Computed values

| Crystal | Symmetry | Functional | Calculated energy band gap [eV] |
|---|---|---|---|
| B₄CoFeMo₄ | P4/m | LDA | 0.00 |